DFT results

The (10-10) surface of V2CAs [P63/mmc] (ending in As (out of V2As) over 2 V (out of V2As) and 2 C) was studied in r2SCAN, where its work function equals 4.67 eV. The Y–H complex (Y(Ge)–Hᵢ) in alpha-quartz germanium dioxide was studied in PBE0, where its transition level above valence band (+1/0) equals 1.66 eV. the MgFeCrO₄ (001) surface [Imma] (half a plane of Mg termination above Cr₂O₄, from the bulk band edges) was studied in HSE06, where its electron affinity equals 3.12 eV. The (100) surface of Zn2GeAs4 [Pnma] (ending in As over Zn2GeAs, from the bulk band edges) was studied in HSE06, where its electron affinity equals 4.21 eV.